Simulation summary

At the HSE06 level, elpasolite BiCs2F6Na (space group Fm-3m) shows a calculated smallest direct gap of 6.695 eV.
At the GW (G0W0@PBE) level, 6H-SiC (space group P63mc) (started as P63mc (form 2)) shows a calculated smallest direct gap of 4.056 eV. Measurements on SiC (cubic, F-43m) find a smallest direct gap of 6.0 eV (300 K).
At the PBEsol level, B4PN3 (space group P-43m) shows a calculated smallest direct gap of 1.505 eV.
At the PBEsol level, tetragonal cesium lithium lead chloride (CsLiPb2Cl6) (space group P4/mmm) (at p = 4.5 GPa) shows a calculated smallest direct gap of 2.037 eV.
At the HSE06@PBE level, orthorhombic hafnium tin oxide (HfSn3O8) (space group Pmmm) (applied [100]–[001] shear of +2.25%) shows a calculated smallest direct gap of 3.042 eV.
At the HSE06 level, hexagonal lithium copper sulfide (LiCuS) (space group P63/mmc) (ε_biax = +2% in the (0001) plane) shows a calculated smallest direct gap of 1.635 eV.
At the PBE level, monoclinic yttrium scandium indium nitride (Y2ScInN4) (space group P2/m) shows a calculated smallest direct gap of 0.788 eV.
According to HSE06@PBE, B2AsSb (space group P3m1) (-1.6% biaxial strain in the (0001) plane) has a calculated smallest direct gap of 2.038 eV.
According to HSE06@PBE, tetragonal indium gallium aluminum nitride (In2GaAlN4) (space group I-4) (applied [100]–[001] shear of +3%) has a calculated smallest direct gap of 1.966 eV.
At the rev-vdW-DF2 level, zinc-blende HfC (space group F-43m) (at 12 GPa) shows a calculated smallest direct gap of 0.210 eV.
According to HSE06, B4 magnesium selenide has a calculated smallest direct gap of 3.651 eV. Experimentally, MgSe (zinc blende, F-43m) has a band gap of 4.05 eV (300 K).
At the PBE level, monoclinic Cs2LaTe6YZn2 (space group C2/m) (+1% uniaxial strain parallel to [001]) shows a calculated smallest direct gap of 1.528 eV.